With LAK on r2SCAN geometries, we obtain for an H atom (of a hydroxyl; nearest O at 0.976 and 2.21 Å; its O has Ga at 1.88 Å (which has 4 O), Zn at 2.09 Å (4 O), Zn at 2.12 Å (5 O)) at interstitial H (charge +1; as a hydroxyl; nearest metals Ga at 2.3 Å, Zn at 2.6 Å, Zn at 2.7 Å, Ga at 2.9 Å and In at 3.1 Å) in a-InGaZnO4 at a low density of 5.53 g/cm³ (remark: such values missed their lab check, which had only other elements; a learned potential made the glass) a ²H quadrupolar coupling constant (C_Q) of 0.266 MHz and an EFG asymmetry parameter η of 0.06.